## Ir$_{7}$In (Fm$\bar{3}$m, #225)
PET-OMAD-S (machine-learned potential) results
lowest optical phonon at the zone centre (negative if imaginary): 89.43 cm⁻¹

## Ga$_{4}$AlBP$_{6}$ (P3m1, #156)
GFN1-xTB (tight binding) results
lowest optical phonon at the zone centre (negative if imaginary): 46.92 cm⁻¹

## IrCo7 (Fm-3m)
SevenNet-0 (machine-learned potential) results
lowest optical phonon at the zone centre (negative if imaginary): 83.74 cm⁻¹

## Mn$_{4}$Ni$_{3}$Al (Immm, #71)
MACE-MPA-0 (machine-learned potential) results
remark: doubtful: it relaxed to a cell whose proportions differ from the given one's by over 8%
lowest optical phonon at the zone centre (negative if imaginary): 99.40 cm⁻¹

## TiIrGe (P$\bar{6}$m2, #187)
MACE-MPA-0 (machine-learned potential) results
lowest optical phonon at the zone centre (negative if imaginary): 91.77 cm⁻¹

## ordered K$_{0.5}$Na$_{0.5}$NbO$_{3}$ (Pmm2, #25)
MACE-MPA-0 (machine-learned potential) results
lowest optical phonon at the zone centre (negative if imaginary): 47.93 cm⁻¹

## CrV$_{2}$ZnN (P4/mmm, #123)
SevenNet-0 (machine-learned potential) results
lowest optical phonon at the zone centre (negative if imaginary): 82.88 cm⁻¹

## CH$_{6}$BF$_{4}$N$_{3}$ (R3m, #160), at p = 2 GPa
PET-OMat-S+D3(BJ) (machine-learned potential) results
lowest optical phonon at the zone centre (negative if imaginary): 34.19 cm⁻¹

## HfMn2P2 (I4/mmm)
SevenNet-l3i5 (machine-learned potential) results
remark: doubtful: it relaxed to a cell whose proportions differ from the given one's by over 8%
lowest optical phonon at the zone centre (negative if imaginary): 75.04 cm⁻¹

## BaAgBiTe$_{3}$ (P2$_{1}$/m, #11)
PET-MAD-S 1.6 (machine-learned potential) results
lowest optical phonon at the zone centre (negative if imaginary): 29.22 cm⁻¹

## Pd$_{6}$AuAl$_{2}$ (Fmmm, #69)
DFT (PBEsol) results
lowest optical phonon at the zone centre (negative if imaginary): 65.42 cm⁻¹

## Pt$_{3}$Cu$_{2}$ (R$\bar{3}$m, #166)
PET-OMAD-S (machine-learned potential) results
lowest optical phonon at the zone centre (negative if imaginary): 44.11 cm⁻¹

## Pd$_{4}$AuCuSn$_{2}$ (Pmmm, #47), -3% isotropic strain within the (001) plane
PET-OMat-S (machine-learned potential) results
lowest optical phonon at the zone centre (negative if imaginary): 47.32 cm⁻¹

## La$_{2}$YAlO$_{6}$ (I4/m, #87)
MACE-MPA-0 (machine-learned potential) results
lowest optical phonon at the zone centre (negative if imaginary): -149.6 cm⁻¹

## Ni$_{5}$PdIn$_{2}$ (I4/mmm, #139)
DFT (r2SCAN) results
lowest optical phonon at the zone centre (negative if imaginary): 47.32 cm⁻¹

## Nb$_{2}$Ru (P$\bar{3}$m1, #164)
hybrid DFT (HSE06) results
lowest optical phonon at the zone centre (negative if imaginary): 183.7 cm⁻¹

## Ca2Nb2O7 (C2/m)
MACE-MPA-0 (machine-learned potential) results
lowest optical phonon at the zone centre (negative if imaginary): 80.04 cm⁻¹

## Pd$_{4}$In$_{3}$ (R$\bar{3}$, #148)
DFT (PBEsol) results
lowest optical phonon at the zone centre (negative if imaginary): 40.16 cm⁻¹

## Zr$_{3}$Ta$_{3}$Ir$_{2}$ (Pmm2, #25)
DFT (PBEsol) results
lowest optical phonon at the zone centre (negative if imaginary): 90.32 cm⁻¹

## Mo2SnB (R3m)
PET-OMat-S (machine-learned potential) results
lowest optical phonon at the zone centre (negative if imaginary): 103.8 cm⁻¹

## Zr2MoAu (P4/mmm)
DFT (PBEsol) results
lowest optical phonon at the zone centre (negative if imaginary): 103.2 cm⁻¹

## Mn8Zn (I4/mmm)
PET-OMat-S (machine-learned potential) results
lowest optical phonon at the zone centre (negative if imaginary): -34.27 cm⁻¹

## SrCaSiO$_{4}$ (Cmcm, #63)
rigid-ion Morse (force field) results
remark: doubtful: it relaxed to a cell whose proportions differ from the given one's by over 8%
lowest optical phonon at the zone centre (negative if imaginary): 117.2 cm⁻¹

## RuMoS$_{4}$Cl (P4/nmm, #129)
rVV10 results
lowest optical phonon at the zone centre (negative if imaginary): -79.23 cm⁻¹

## Zr$_{2}$Ti$_{3}$Cr (R$\bar{3}$m, #166)
PET-OMat-S (machine-learned potential) results
lowest optical phonon at the zone centre (negative if imaginary): -36.08 cm⁻¹

## ordered Sr$_{0.5}$Ca$_{0.5}$ZrO$_{3}$ (P4/mmm, #123)
MACE-MPA-0 (machine-learned potential) results
lowest optical phonon at the zone centre (negative if imaginary): -144.2 cm⁻¹

## La2Rh4GaAl3 (P-4m2)
DFT (PBEsol) results
lowest optical phonon at the zone centre (negative if imaginary): 47.85 cm⁻¹

## MgPbZn$_{2}$Se$_{4}$ (I$\bar{4}$2m, #121)
DFT (r2SCAN) results
lowest optical phonon at the zone centre (negative if imaginary): 44.64 cm⁻¹

## PbSnMgTe$_{3}$ (Imm2, #44)
PET-OMat-S (machine-learned potential) results
lowest optical phonon at the zone centre (negative if imaginary): -38.21 cm⁻¹

## FeCo3Ni3 (R3m)
EAM (force field) results
lowest optical phonon at the zone centre (negative if imaginary): 55.56 cm⁻¹

## Mg2GaN (R-3m)
PET-OMat-S (machine-learned potential) results
lowest optical phonon at the zone centre (negative if imaginary): 78.00 cm⁻¹

## Pt2Cu4Al (C2/m)
EAM (force field) results
remark: doubtful: it relaxed to a cell whose proportions differ from the given one's by over 8%
lowest optical phonon at the zone centre (negative if imaginary): 59.47 cm⁻¹